We ran r²SCAN, with a core hole on Ga2O3 in No. 206 (element: O) and found that its average O 1s binding energy (core-hole method) is 528.34 eV and its range of O 1s core-level binding energies across sites is 0.00 eV.